r2SCAN predicts that Cu4Hg2SiGeS8 (Pm) (ε_[100] = +1%, uniaxial) (remark: without LO-TO splitting) has a highest zone-center phonon frequency of 499 cm⁻¹. r2SCAN gives TaNi2Cu (I4/mmm) a density of states within about 0.2 eV of the Fermi level of 0.783 states/eV per atom, a mean Fermi velocity of 1.729 10⁵ m/s, a Drude plasma energy (mean over directions) of 2.563 eV, a Drude plasma energy (in the basal plane) of 2.720 eV, a Drude plasma energy (along c) of 2.218 eV and a resistivity times mean free path, ρλ (mean over directions) of 22.59 10⁻¹⁶ Ω m².